According to DFT-PBE, β-cristobalite silicon(IV) oxide (#122) has a lattice constant a of 5.042 Å, a lattice constant c of 7.383 Å, a density of 2.127 g/cm³, a mean distance to the nearest neighbour of 1.626 Å, a shortest distance from Si to its first shell of neighbours of 1.626 Å and a longest distance from Si to its first shell of neighbours of 1.626 Å. Measurements on it find a = 5.07, c = 7.17 Å (β-cristobalite). Measurements on SiO2 (amorphous, quartz glass) find a density of 2210 kg/m³ (293 K).
According to AM05, Rb2NiTe2 (#71) (under uniaxial strain of +2% in the [010] direction) has a volume of 33.9 Å³/atom.
At the DFT (r2SCAN) level, LaPbAlSnO6 (#216) shows a volume of 12.1 Å³/atom.
At the DFT-PBE level, an ultrathin sheet of VOBrI shows an ionization potential of 5.69 eV.